Computed values

crystal	case	theory	remark	¹⁷O NMR quadrupolar coupling parameter C_Q [MHz]
amorphous oxide with a metal composition of In:Ga:Zn = 1:1:2	O atom (bonded to 1 Ga and 2 Zn; 3.87 Å from the defect) at an O vacancy (charge 0; the missing O was bonded to 1 Ga and 2 Zn; nearest metals Zn at 1.6 Å, Ga at 1.6 Å, Zn at 2.1 Å, Zn at 3.3 Å and Ga at 3.3 Å)	LAK on r2SCAN geometries	such values missed their lab check; a learned potential made the glass; includes a lasting rearrangement of the glass	-2.57